First-principles data

The band of the bend of OH bonded to Ru and Si (one mode per cell) at the reacting site before the step O-Ru(C5H5)* + HCOOH → O-Ru(O2CH)* + CpH (earlier: RuCp2 binds at O-H and loses Cp as CpH) on α-cristobalite SiO2(101) with 4.9 single silanols per nm² (1.6 nm² cell) was studied in rev-vdW-DF2 (remark: not checked against measurements), where its IR intensity per cell from the dynamic dipole normal to the surface equals 0.5 km/mol.